Crystal & Space group & Case & Functional & Remark & Energy of substitution [eV] \\
\hline
ordered W$_{0.25}$Mo$_{0.75}$P$_{1.5}$As$_{0.5}$ & Cm, monoclinic & tin incorporated on the phosphorus sublattice ($\mathrm{Sn_{P}}$) (site 2 of 6), 1/18 substitution & r2SCAN+SOC & doubtful: it includes the strain energy of another functional's geometry & 2.34 \\
WSTe & F$\bar{4}$3m, cubic & chlorine incorporated on the sulfur sublattice ($\mathrm{Cl_{S}}$), 1/16 substitution & DFT-r2SCAN & doubtful: the cells may differ in a second way, such as a distortion that only some of them made, so their differences needn't come from the stated change & 0.48 \\
Ga$_{4}$Al$_{2}$P$_{3}$Sb$_{3}$ & Pm, monoclinic & zinc incorporated on the gallium sublattice ($\mathrm{Zn_{Ga}}$) (next to 1 P and 3 Sb), 1/8 substitution & PBEsol+D3(BJ) & doubtful: it includes the strain energy of another functional's geometry & 0.34 \\
Ti$_{2}$C & I4$_{1}$/amd, tetragonal & zinc incorporated on the titanium sublattice ($\mathrm{Zn_{Ti}}$), 1/16 substitution & DFT-r2SCAN & doubtful: it includes the strain energy of another functional's geometry & 2.43 \\
ordered Si$_{0.5}$Ge$_{0.25}$Sn$_{0.25}$ & R$\bar{3}$m, rhombohedral & boron incorporated on the silicon sublattice ($\mathrm{B_{Si}}$) (next to 3 Ge and 1 Sn), 1/16 substitution & DFT-PBEsol & - & 1.12 \\
Y2Ni2O7 & Fd-3m & P substituting for O (next to 2 Ni), 1 in 28 & DFT-r2SCAN & - & 0.78 \\
Ga$_{4}$SnSb$_{2}$Se & I$\bar{4}$2m, tetragonal & sulfur incorporated on the antimony sublattice ($\mathrm{S_{Sb}}$), 1/8 substitution & r2SCAN+SOC & doubtful: it includes the strain energy of another functional's geometry & -0.02 \\
AuCu$_{2}$SbS$_{4}$ & I$\bar{4}$2m, tetragonal & cadmium incorporated on the gold sublattice ($\mathrm{Cd_{Au}}$), 1/4 substitution & PET-OMat-S (machine-learned potential) & - & -1.12 \\
V$_{11}$Ru & C2/m, monoclinic & tantalum incorporated on the vanadium sublattice ($\mathrm{Ta_{V}}$) (site 3 of 5), 1/22 substitution & DFT-HSE06 & - & 0.32 \\
Nb$_{3}$S$_{4}$ & P6$_{3}$/m, hexagonal & platinum incorporated on the niobium sublattice ($\mathrm{Pt_{Nb}}$), 1/12 substitution & MACE-MPA-0 (machine-learned potential) & - & 2.72 \\
ScFeAl$_{5}$ & P4/mmm, tetragonal & molybdenum incorporated on the iron sublattice ($\mathrm{Mo_{Fe}}$), 1/4 substitution & SCAN & doubtful: it includes the strain energy of another functional's geometry & 1.35 \\
Ta2NbWS8 & Pmm2 & As substituting for S (site 4 of 4), 1 in 32 & r2SCAN+D3(BJ) & - & 2.47 \\
CaSn$_{3}$S$_{4}$ & Cmmm, orthorhombic & phosphorus incorporated on the sulfur sublattice ($\mathrm{P_{S}}$) (next to 2 Ca and 4 Sn), 1/16 substitution & DFT-r2SCAN & doubtful: the cells may differ in a second way, such as a distortion that only some of them made, so their differences needn't come from the stated change & 1.37 \\
SnGe2Si4 & C2 & B substituting for Si (site 2 of 8), 1 in 16 & MACE-MPA-0 (machine-learned potential) & - & 0.96 \\
Ba$_{3}$Mg$_{4}$La & P4/mmm, tetragonal & zirconium incorporated on the lanthanum sublattice ($\mathrm{Zr_{La}}$), 1/4 substitution & DFT-r2SCAN & - & 0.91 \\
CdZn2Te3 & Cc & Hg substituting for Cd, 1 in 6 & DFT-r2SCAN & - & 0.74 \\
Mg2Hg4Se3Te3 & P1 & Cd substituting for Hg (site 3 of 4), 1 in 12 & DFT-HSE06 & doubtful: it includes the strain energy of another functional's geometry & -0.77 \\
Mg2Cd2S3Se & P3m1 & In substituting for Cd (next to 1 S and 3 Se), 1 in 8 & DFT (LDA) & doubtful & 1.06 \\
Ti$_{4}$NbC$_{4}$ & I4/m, tetragonal & nitrogen incorporated on the carbon sublattice ($\mathrm{N_{C}}$), 1/16 substitution & DFT-r2SCAN & - & -1.98 \\
FeF2 & Pa-3 & Cu substituting for Fe, 1 in 16 & r2SCAN+rVV10 & - & -2.22 \\
SrIrZnO$_{5}$ & C2/c, monoclinic & copper incorporated on the zinc sublattice ($\mathrm{Cu_{Zn}}$), 1/4 substitution & DFT-r2SCAN & - & 1.93 \\
Mg$_{3}$Nb$_{2}$O$_{8}$ & C2/m, monoclinic & chlorine incorporated on the oxygen sublattice ($\mathrm{Cl_{O}}$) (next to 1 Nb), 1/16 substitution & DFT-r2SCAN & - & 3.20 \\
La$_{4}$LuScO$_{9}$ & Cm, monoclinic & nitrogen incorporated on the oxygen sublattice ($\mathrm{N_{O}}$) (site 1 of 9), 1/18 substitution & MACE-MPA-0 (machine-learned potential) & - & 4.81 \\
Fe$_{2}$Co$_{3}$Ni$_{3}$ & P$\bar{4}$m2, tetragonal & molybdenum incorporated on the iron sublattice ($\mathrm{Mo_{Fe}}$) (next to 8 Co and 4 Ni), 1/8 substitution & PET-OMat-S (machine-learned potential) & - & 0.36 \\
beta-PbO$_{2}$ & - & gold incorporated on the lead sublattice ($\mathrm{Au_{Pb}}$), 1/8 substitution & DFT-r2SCAN & - & 3.47 \\
Sn$_{2}$Ge$_{4}$Te$_{7}$ & R$\bar{3}$m, rhombohedral & silicon incorporated on the germanium sublattice ($\mathrm{Si_{Ge}}$) (site 2 of 2), 1/16 substitution & DFT (LDA) & doubtful: it includes the strain energy of another functional's geometry & 0.42 \\
Ag$_{5}$Cu$_{2}$ & R$\bar{3}$m, rhombohedral & palladium incorporated on the silver sublattice ($\mathrm{Pd_{Ag}}$) (site 1 of 3), 1/20 substitution & PET-MAD-S 1.6 (machine-learned potential) & - & -0.34 \\
CsInBr3 & R-3 & Al substituting for In (site 1 of 2), 1 in 6 & DFT-PBEsol & - & -0.93 \\
Cu$_{2}$HgSnS$_{4}$ & I$\bar{4}$2m, tetragonal & germanium incorporated on the copper sublattice ($\mathrm{Ge_{Cu}}$), 1/8 substitution & r2SCAN+D3(BJ)-ATM & - & 2.25 \\
ordered In$_{0.6}$Ga$_{0.4}$N & I$\bar{4}$m2, tetragonal & cadmium incorporated on the indium sublattice ($\mathrm{Cd_{In}}$) (site 2 of 2), 1/15 substitution & DFT-PBEsol & - & 2.10 \\
Sr2Pt4Zn3Ga & C222 & Mn substituting for Pt (site 1 of 3), 1 in 12 & DFT-PBEsol & - & 1.93 \\
Ti$_{2}$MoC$_{3}$ & Pnma, orthorhombic & scandium incorporated on the titanium sublattice ($\mathrm{Sc_{Ti}}$) (site 1 of 2), 1/16 substitution & PET-OMAD-S (machine-learned potential) & - & 0.57 \\